Relaxed structures from a DFT study of Ga on Al's site at the Sb core of the 30° Shockley partial in AlSb (F-43m)

They can include metastable forms and reference structures, such as a clean host or a free molecule. Learned potentials proposed many of the starting structures, and made any amorphous part.

The defect in the dipole's cell (Al287GaSb288), relaxed in r2SCAN:
576
Lattice="23.3494 -21.4254 1.0394 22.1577 21.4254 -0.9375 0 0 17.4789" pbc="T T T"
Sb 13.612 10.251 -0.399
Al 16.155 11.133 -0.262
Al 31.294 11.139 -0.33
Sb 18.731 6.686 -0.211
Sb 26.31 6.668 -0.178
Al 21.261 7.565 -0.175
Al 28.825 7.553 -0.238
Sb 21.23 10.239 -0.19
Sb 28.79 10.225 -0.242
Al 23.756 11.123 -0.185
Sb 16.183 13.814 -0.234
Al 18.723 14.699 -0.156
Al 26.274 14.688 -0.18
Sb 23.871 3.105 -0.091
Al 18.804 4.014 -0.138
Al 26.385 3.996 -0.118
Sb 23.756 13.799 -0.146
Sb 18.791 17.375 -0.063
Sb 26.3 17.364 -0.097
Al 24 0.434 0.041
Al 16.576 0.462 0.045
Al 21.33 18.283 -0.037
Sb 14.12 -0.479 0.134
Al 14.139 -3.164 0.294
Al 29.27 -3.117 0.254
Sb 31.912 -7.559 0.422
Sb 34.465 -3.908 0.417
Al 11.685 -6.869 0.499
Al 34.444 -6.612 0.524
Sb 11.712 -4.238 0.506
Sb 9.136 -7.631 0.641
Al 6.644 -3.15 0.77
Al 37.026 -3.064 0.911
Sb 6.7 -0.456 0.927
Al 4.251 0.486 1.042
Sb 44.901 -0.461 1.165
Al 42.401 0.448 1.232
Sb 4.61 3.143 1.32
Sb 37.194 -0.404 1.367
Al 7.177 4.013 1.395
Sb 7.238 6.693 1.495
Al 37.579 4.079 1.616
Sb 37.62 6.742 1.655
Al 9.79 7.55 1.702
Sb 12.441 3.076 1.828
Sb 35.072 3.258 1.809
Al 32.586 7.618 1.804
Sb 32.568 10.279 1.83
Al 12.344 11.174 1.762
Sb 14.912 6.685 1.869
Sb 30.094 6.678 1.938
Sb 17.43 10.248 1.936
Sb 10.437 -0.668 1.984
Al 14.969 4.008 1.954
Al 30.159 4.002 2.004
Sb 22.527 6.672 2.018
Al 17.449 7.571 1.961
Al 25.048 7.556 2.007
Sb 25.013 10.229 1.996
Al 19.964 11.131 1.993
Al 27.531 11.114 1.951
Sb 19.979 13.807 2.032
Sb 27.522 13.785 1.986
Al 22.507 14.698 2.049
Sb 32.741 -0.452 2.12
Sb 20.077 3.115 2.07
Sb 27.653 3.106 2.07
Al 22.6 3.999 2.082
Sb 22.56 17.375 2.141
Al 25.084 18.282 2.116
Sb 25.302 -0.459 2.22
Al 20.237 0.447 2.245
Al 27.813 0.434 2.181
Sb 17.729 -0.449 2.292
Al 12.819 0.451 2.251
Sb 20.401 -18.297 2.395
Al 22.92 -17.39 2.358
Sb 22.991 -14.714 2.441
Al 22.99 -6.688 2.449
Sb 22.928 -4.014 2.376
Al 17.876 -3.122 2.403
Al 25.45 -3.129 2.381
Al 17.972 -13.805 2.505
Al 25.519 -13.823 2.452
Sb 17.976 -11.134 2.533
Sb 25.546 -11.145 2.483
Al 28.078 -10.259 2.531
Al 20.493 -10.248 2.484
Sb 20.47 -7.574 2.466
Sb 28.072 -7.582 2.501
Al 15.419 -6.704 2.549
Sb 15.374 -4.028 2.496
Sb 30.564 -4.01 2.481
Al 33.091 -3.076 2.533
Al 30.605 -6.687 2.582
Al 10.401 -3.28 2.616
Al 35.055 0.719 2.62
Sb 33.166 -11.178 2.691
Al 12.935 -10.289 2.674
Sb 12.921 -7.626 2.71
Sb 35.716 -7.554 2.741
Al 7.874 -6.756 2.84
Sb 7.887 -4.091 2.903
Al 38.266 -6.699 2.981
Al 8.165 0.458 2.997
Sb 38.325 -4.02 3.07
Al 40.887 -3.142 3.17
Sb 3.083 -0.461 3.236
Al 0.589 0.458 3.3
Sb 41.152 -0.473 3.398
Al 38.654 0.4 3.503
Sb 8.502 3.084 3.562
Sb 38.803 3.102 3.75
Al 11.079 3.913 3.945
Sb 11.075 6.617 3.918
Al 36.366 7.61 3.861
Al 33.868 4.178 4.005
Sb 33.828 6.817 3.996
Al 13.61 7.556 4.03
Sb 13.612 10.25 3.972
Al 31.309 11.138 4.036
Al 28.833 7.566 4.128
Sb 28.797 10.238 4.126
Al 16.152 11.138 4.11
Sb 16.174 13.822 4.141
Sb 16.256 3.114 4.18
Sb 31.426 3.106 4.176
Al 18.792 4.002 4.236
Al 26.387 3.997 4.249
Sb 18.724 6.677 4.161
Sb 26.319 6.671 4.189
Al 21.255 7.561 4.196
Sb 21.231 10.237 4.179
Al 23.757 11.125 4.185
Sb 23.767 13.803 4.221
Al 18.714 14.7 4.219
Al 26.288 14.696 4.188
Al 31.52 0.41 4.33
Sb 23.875 3.108 4.276
Sb 18.772 17.377 4.319
Sb 26.342 17.376 4.269
Al 21.308 18.282 4.339
Sb 21.535 -0.453 4.418
Sb 29.02 -0.461 4.412
Al 24.04 0.438 4.396
Al 16.406 0.45 4.445
Sb 24.166 -18.289 4.537
Al 19.146 -17.399 4.597
Al 26.702 -17.385 4.552
Sb 26.781 -14.708 4.641
Al 21.731 -13.822 4.634
Sb 24.258 -7.58 4.643
Sb 19.148 -4.018 4.585
Sb 26.73 -4.023 4.589
Al 21.659 -3.124 4.552
Al 29.256 -3.123 4.631
Sb 13.877 -0.469 4.561
Sb 19.213 -14.719 4.673
Al 29.32 -13.823 4.71
Sb 21.749 -11.144 4.666
Sb 29.359 -11.14 4.729
Al 16.719 -10.254 4.729
Al 24.274 -10.255 4.664
Sb 16.696 -7.584 4.718
Al 19.208 -6.69 4.653
Al 26.787 -6.697 4.672
Al 14.098 -3.138 4.672
Sb 14.214 -11.16 4.827
Al 31.9 -10.251 4.85
Sb 31.916 -7.556 4.791
Sb 34.483 -3.906 4.781
Al 11.625 -6.696 4.876
Al 34.451 -6.611 4.891
Sb 11.59 -3.998 4.889
Sb 9.13 -7.619 5.01
Al 6.71 -3.156 5.135
Sb 6.978 -0.473 5.238
Al 35.116 0.718 5.233
Al 37.067 -3.098 5.259
Al 4.448 0.455 5.374
Sb 44.821 -0.461 5.56
Al 42.323 0.45 5.638
Sb 37.431 -0.472 5.715
Sb 4.64 3.128 5.679
Al 7.196 4.004 5.744
Sb 7.249 6.686 5.853
Al 37.606 4.082 5.955
Sb 37.629 6.743 6.024
Sb 35.116 3.235 6.133
Al 9.796 7.55 6.066
Al 12.344 11.176 6.131
Sb 12.4 3.048 6.221
Sb 14.899 6.665 6.244
Al 32.579 7.628 6.207
Sb 32.565 10.286 6.214
Al 14.946 3.982 6.333
Al 30.148 4.007 6.342
Sb 30.088 6.683 6.307
Al 17.439 7.559 6.33
Sb 17.427 10.239 6.303
Al 27.53 11.108 6.322
Sb 20.082 3.115 6.436
Sb 27.644 3.107 6.44
Sb 22.529 6.671 6.385
Al 25.05 7.554 6.373
Sb 25.012 10.227 6.365
Al 19.962 11.124 6.361
Sb 19.982 13.801 6.396
Sb 27.516 13.779 6.362
Al 22.51 14.697 6.414
Sb 32.961 -0.392 6.472
Al 22.604 3.999 6.451
Sb 22.568 17.374 6.499
Al 25.092 18.286 6.47
Sb 17.759 -0.455 6.595
Sb 25.27 -0.463 6.612
Al 20.259 0.446 6.577
Al 27.77 0.434 6.583
Al 22.908 -17.389 6.732
Sb 20.385 -18.296 6.77
Sb 22.986 -14.712 6.812
Al 25.513 -13.814 6.824
Sb 20.467 -7.574 6.842
Al 22.987 -6.689 6.823
Sb 15.378 -4.037 6.839
Sb 22.923 -4.016 6.752
Sb 30.59 -3.988 6.845
Al 17.878 -3.126 6.758
Al 25.444 -3.131 6.755
Al 12.666 0.429 6.807
Al 17.978 -13.802 6.873
Sb 17.978 -11.131 6.907
Sb 25.547 -11.138 6.852
Al 28.081 -10.251 6.903
Al 20.494 -10.247 6.857
Sb 28.082 -7.571 6.87
Al 15.425 -6.71 6.904
Al 30.617 -6.671 6.95
Al 33.122 -3.041 6.89
Al 12.935 -10.293 7.01
Sb 12.924 -7.631 7.004
Sb 33.168 -11.179 7.058
Sb 35.712 -7.552 7.114
Al 7.868 -6.768 7.219
Al 10.373 -3.28 7.193
Sb 7.864 -4.107 7.311
Al 38.259 -6.695 7.362
Sb 38.306 -4.014 7.468
Sb 3.126 -0.454 7.527
Al 40.866 -3.132 7.553
Al 0.627 0.459 7.615
Al 8.003 0.486 7.555
Sb 10.37 -0.663 7.81
Sb 41.058 -0.456 7.82
Al 38.552 0.475 7.964
Sb 8.463 3.114 7.954
Sb 38.786 3.149 8.135
Al 36.362 7.616 8.227
Al 11.056 3.927 8.327
Al 33.868 4.056 8.348
Sb 11.066 6.627 8.291
Sb 13.612 10.251 8.341
Sb 33.853 6.728 8.354
Al 13.605 7.557 8.4
Al 31.293 11.138 8.409
Sb 16.276 3.114 8.546
Sb 31.391 3.134 8.534
Sb 18.73 6.684 8.529
Al 28.825 7.553 8.502
Sb 21.23 10.238 8.549
Sb 28.79 10.225 8.497
Al 16.155 11.132 8.478
Sb 16.183 13.814 8.506
Al 31.607 0.471 8.616
Sb 23.87 3.105 8.649
Al 18.801 4.012 8.602
Al 26.385 3.995 8.622
Sb 26.31 6.668 8.561
Al 21.26 7.564 8.564
Al 23.755 11.123 8.554
Sb 23.755 13.798 8.593
Al 18.723 14.699 8.583
Al 26.273 14.688 8.559
Sb 26.298 17.363 8.642
Sb 29.098 -0.451 8.746
Sb 18.791 17.375 8.676
Al 21.33 18.283 8.702
Sb 21.487 -0.453 8.799
Al 24 0.433 8.78
Al 16.572 0.457 8.789
Sb 24.175 -18.289 8.897
Al 26.712 -17.388 8.908
Al 21.645 -3.123 8.923
Sb 14.117 -0.488 8.88
Al 19.145 -17.393 8.976
Sb 19.212 -14.714 9.046
Sb 26.785 -14.711 9.001
Al 21.73 -13.82 9.007
Sb 21.754 -11.143 9.036
Al 24.277 -10.252 9.035
Sb 24.265 -7.577 9.012
Al 19.194 -6.688 9.025
Al 26.793 -6.69 9.04
Sb 19.131 -4.013 8.958
Sb 26.741 -4.015 8.956
Al 14.141 -3.17 9.039
Al 29.27 -3.117 8.993
Al 29.327 -13.834 9.073
Sb 29.36 -11.149 9.097
Al 16.707 -10.254 9.1
Sb 16.679 -7.581 9.092
Sb 14.191 -11.139 9.196
Al 31.899 -10.255 9.219
Sb 31.912 -7.56 9.162
Al 11.684 -6.869 9.238
Sb 11.711 -4.239 9.246
Sb 34.464 -3.908 9.156
Al 34.444 -6.612 9.264
Sb 9.135 -7.632 9.381
Al 6.643 -3.151 9.51
Al 37.026 -3.064 9.65
Sb 6.696 -0.458 9.669
Al 4.248 0.486 9.782
Sb 44.901 -0.462 9.904
Al 42.401 0.448 9.971
Sb 37.194 -0.404 10.106
Sb 4.609 3.143 10.059
Al 7.177 4.012 10.134
Sb 7.238 6.691 10.235
Al 37.579 4.079 10.355
Sb 37.62 6.741 10.395
Al 9.79 7.547 10.444
Sb 35.072 3.258 10.549
Al 32.586 7.617 10.544
Al 12.344 11.173 10.501
Sb 12.44 3.073 10.568
Sb 14.911 6.683 10.608
Sb 32.567 10.278 10.57
Sb 10.434 -0.671 10.735
Al 14.969 4.005 10.694
Al 30.159 4.001 10.743
Sb 30.094 6.678 10.678
Al 17.448 7.57 10.7
Al 25.048 7.556 10.747
Sb 17.43 10.247 10.676
Sb 25.013 10.229 10.735
Al 19.964 11.13 10.732
Al 27.531 11.113 10.691
Sb 27.521 13.784 10.726
Sb 20.076 3.114 10.809
Sb 27.653 3.106 10.809
Al 22.599 3.998 10.821
Sb 22.526 6.671 10.757
Sb 19.978 13.807 10.771
Al 22.506 14.698 10.789
Sb 32.741 -0.453 10.859
Al 27.813 0.434 10.921
Sb 22.56 17.374 10.881
Al 25.083 18.281 10.855
Sb 25.302 -0.459 10.959
Sb 17.728 -0.449 11.035
Al 12.817 0.448 10.998
Al 20.236 0.446 10.985
Sb 20.401 -18.297 11.135
Al 22.92 -17.39 11.097
Sb 22.928 -4.015 11.115
Al 17.876 -3.122 11.144
Al 25.45 -3.129 11.121
Sb 22.991 -14.714 11.18
Al 17.972 -13.805 11.245
Al 25.519 -13.823 11.191
Sb 25.546 -11.146 11.222
Al 20.493 -10.248 11.223
Sb 20.47 -7.575 11.205
Sb 28.072 -7.582 11.24
Al 22.99 -6.688 11.188
Sb 15.375 -4.03 11.24
Sb 30.564 -4.01 11.22
Sb 17.976 -11.134 11.272
Al 28.078 -10.26 11.27
Al 15.419 -6.706 11.289
Al 30.605 -6.687 11.322
Al 33.091 -3.076 11.272
Sb 33.166 -11.18 11.431
Al 12.935 -10.29 11.413
Sb 12.921 -7.627 11.448
Al 10.398 -3.286 11.357
Al 35.055 0.719 11.359
Sb 35.716 -7.555 11.481
Al 7.873 -6.758 11.58
Sb 7.884 -4.093 11.643
Al 38.266 -6.7 11.72
Al 8.16 0.456 11.739
Sb 38.325 -4.021 11.81
Al 40.887 -3.142 11.909
Sb 3.08 -0.461 11.976
Al 0.588 0.458 12.04
Sb 41.152 -0.473 12.137
Al 38.654 0.4 12.242
Sb 8.501 3.082 12.303
Sb 38.803 3.102 12.49
Al 36.366 7.609 12.6
Al 11.079 3.904 12.689
Al 33.868 4.178 12.744
Sb 11.076 6.611 12.66
Sb 33.828 6.817 12.735
Sb 13.611 10.249 12.712
Al 13.61 7.554 12.77
Al 16.151 11.138 12.849
Al 31.309 11.137 12.775
Sb 16.256 3.113 12.919
Sb 31.426 3.106 12.916
Sb 18.724 6.676 12.9
Sb 26.319 6.671 12.928
Al 21.255 7.561 12.935
Al 28.833 7.566 12.867
Sb 21.231 10.236 12.918
Sb 28.797 10.238 12.865
Al 23.757 11.125 12.924
Sb 16.173 13.821 12.88
Al 26.288 14.696 12.928
Sb 23.875 3.108 13.015
Al 18.792 4.002 12.975
Al 26.387 3.997 12.988
Sb 23.766 13.803 12.961
Al 18.714 14.7 12.959
Sb 26.341 17.376 13.009
Al 24.04 0.438 13.136
Al 31.52 0.41 13.069
Sb 18.772 17.376 13.058
Al 21.308 18.281 13.079
Sb 21.536 -0.454 13.156
Sb 29.02 -0.461 13.151
Al 16.402 0.449 13.188
Sb 24.165 -18.289 13.277
Al 19.145 -17.399 13.336
Al 26.701 -17.385 13.291
Sb 19.149 -4.018 13.325
Sb 26.729 -4.023 13.329
Al 21.66 -3.125 13.291
Sb 13.873 -0.471 13.309
Sb 19.213 -14.719 13.413
Sb 26.78 -14.708 13.38
Al 21.73 -13.822 13.374
Al 29.32 -13.823 13.449
Sb 21.749 -11.144 13.405
Al 24.274 -10.255 13.403
Sb 24.258 -7.58 13.383
Al 19.208 -6.691 13.392
Al 26.787 -6.697 13.411
Al 14.095 -3.14 13.416
Al 29.255 -3.123 13.37
Sb 29.359 -11.14 13.469
Al 16.719 -10.255 13.469
Sb 16.697 -7.585 13.458
Sb 31.916 -7.556 13.531
Sb 34.483 -3.906 13.521
Sb 14.214 -11.16 13.566
Al 31.9 -10.251 13.589
Al 11.625 -6.699 13.616
Al 34.451 -6.611 13.63
Sb 11.589 -4.002 13.628
Sb 9.129 -7.62 13.75
Al 6.708 -3.156 13.875
Al 37.067 -3.098 13.999
Sb 6.975 -0.473 13.979
Al 35.116 0.718 13.972
Al 4.445 0.455 14.114
Sb 44.82 -0.461 14.3
Al 42.322 0.45 14.378
Sb 4.639 3.128 14.418
Sb 37.431 -0.472 14.454
Al 7.195 4.004 14.483
Sb 7.249 6.686 14.592
Al 37.606 4.081 14.695
Sb 37.628 6.743 14.764
Al 9.795 7.55 14.805
Sb 35.116 3.235 14.873
Al 32.579 7.628 14.947
Al 12.344 11.176 14.87
Sb 12.405 3.045 14.971
Sb 14.899 6.664 14.983
Sb 30.088 6.683 15.047
Sb 17.427 10.238 15.042
Sb 32.565 10.286 14.954
Al 14.949 3.98 15.073
Al 30.148 4.007 15.081
Sb 22.529 6.672 15.125
Al 17.439 7.559 15.07
Al 25.051 7.555 15.113
Sb 25.012 10.227 15.104
Al 19.962 11.124 15.1
Al 27.531 11.109 15.062
Sb 19.982 13.801 15.136
Sb 27.516 13.78 15.102
Sb 32.961 -0.392 15.212
Sb 20.083 3.116 15.176
Sb 27.644 3.107 15.179
Al 22.605 3.999 15.19
Al 22.509 14.697 15.153
Sb 22.568 17.374 15.239
Al 25.091 18.286 15.21
Sb 17.762 -0.455 15.333
Al 20.261 0.447 15.316
Al 27.77 0.434 15.322
Sb 25.27 -0.462 15.351
Sb 20.384 -18.296 15.509
Al 22.907 -17.389 15.471
Sb 22.924 -4.017 15.492
Al 17.879 -3.126 15.498
Al 25.444 -3.131 15.495
Ga 12.671 0.433 15.549
Sb 22.986 -14.712 15.552
Al 17.978 -13.802 15.612
Al 25.513 -13.814 15.563
Sb 17.978 -11.132 15.647
Sb 25.547 -11.137 15.592
Al 28.081 -10.251 15.642
Al 20.494 -10.247 15.596
Sb 20.468 -7.574 15.582
Sb 28.082 -7.571 15.61
Al 15.425 -6.711 15.644
Al 22.988 -6.689 15.562
Sb 15.379 -4.038 15.579
Sb 30.59 -3.988 15.584
Al 33.122 -3.041 15.629
Al 12.935 -10.293 15.749
Sb 12.924 -7.632 15.744
Al 30.617 -6.671 15.689
Sb 33.168 -11.179 15.797
Sb 35.712 -7.552 15.854
Al 10.376 -3.281 15.93
Al 7.868 -6.767 15.959
Al 38.259 -6.695 16.102
Sb 7.864 -4.106 16.05
Sb 38.306 -4.014 16.208
Al 40.866 -3.132 16.292
Sb 3.125 -0.454 16.268
Al 8.008 0.488 16.292
Al 0.627 0.459 16.355
Sb 10.377 -0.663 16.534
Sb 41.058 -0.456 16.56
Al 38.552 0.475 16.703
Sb 8.463 3.116 16.693
Sb 38.786 3.149 16.875
Sb 11.066 6.627 17.029
Al 36.362 7.616 16.967
Al 11.055 3.927 17.07
Al 33.867 4.056 17.087
Sb 33.853 6.728 17.093
Al 13.606 7.558 17.139
Sb 16.28 3.118 17.286
Sb 31.391 3.134 17.273
Al 31.607 0.471 17.355
Sb 21.488 -0.452 17.539
Sb 29.098 -0.451 17.485
Sb 24.175 -18.289 17.637
Al 26.711 -17.387 17.647
Al 19.145 -17.393 17.715
Sb 26.784 -14.711 17.74
Al 21.73 -13.82 17.746
Sb 19.132 -4.013 17.697
Sb 26.741 -4.015 17.696
Al 21.646 -3.123 17.663
Sb 19.212 -14.714 17.786
Al 29.326 -13.834 17.812
Sb 21.754 -11.143 17.776
Sb 29.36 -11.148 17.836
Al 16.707 -10.254 17.839
Al 24.277 -10.252 17.775
Sb 16.68 -7.581 17.832
Sb 24.265 -7.577 17.752
Al 19.194 -6.688 17.764
Al 26.793 -6.69 17.779
Sb 14.191 -11.139 17.936
Al 31.899 -10.255 17.957
